Computed values

amorphous InGaZnO4 (cooled at 3 K/ps), O atom (bonded to 2 In and 1 Zn; 3.14 Å from the defect) at an O vacancy holding one H (charge +1; as H on metal; the missing O was bonded to 2 Ga and 2 Zn; nearest metals Zn at 1.6 Å, Zn at 2.2 Å, Ga at 2.3 Å, Ga at 2.6 Å and Ga at 3.5 Å) by LAK on r2SCAN geometries (remark: such values missed their lab check; a learned potential made the glass) → quadrupole coupling C_Q of ¹⁷O 4.59 MHz
a-InGaZnO (In:Ga:Zn = 1:2:1), O atom (bonded to 1 In, 1 Ga and 1 Zn at 1.92 to 2.05 Å), pristine, quenched model 3 by HSE06 on r2SCAN geometries (remark: such values missed their lab check; a learned potential made the glass) → quadrupole coupling C_Q of ¹⁷O 4.25 MHz
a-In2O3, O atom (bonded to 3 In; 2.73 Å from the defect) at interstitial H (charge -1; as H on metal; nearest metals In at 1.9 Å, In at 2.0 Å, In at 2.9 Å, In at 3.1 Å and In at 3.1 Å) by r2SCAN (remark: such values missed their lab check; a learned potential made the glass; usually not the lowest form at this charge) → quadrupole coupling C_Q of ¹⁷O 3.35 MHz, field-gradient asymmetry η 0.83
amorphous In-Ga-Zn oxide (In:Ga:Zn = 2:1:1), O atom (bonded to 3 In; 2.89 Å from the defect) at interstitial H (charge -1; as a hydroxyl; nearest metals Zn at 2.4 Å, Ga at 2.9 Å, In at 2.9 Å, In at 2.9 Å and In at 3.0 Å) by r2SCAN (remark: such values missed their lab check; a learned potential made the glass; it may ionize in a larger cell; metals trap two of the electrons, and in HSE06 such forms are almost never as stable as charge +1) → quadrupole coupling C_Q of ¹⁷O 6.37 MHz, field-gradient asymmetry η 0.84